{"formula": "a-InGaZnO4 (cooling rate 270 K/ps)", "case": "O atom (bonded to 2 In and 2 Zn; to 3 In and 1 Zn without the defect; 3.44 Å from the defect) at interstitial H (charge +1; as a hydroxyl; nearest metals Zn at 2.6 Å, Zn at 2.6 Å, Zn at 2.7 Å, In at 2.9 Å and Ga at 3.1 Å)", "xc": "LAK on r2SCAN geometries", "remark": "such values missed their lab check; a learned potential made the glass", "¹⁷O quadrupole coupling C_Q (eQV_zz/h) [MHz]": -1.73}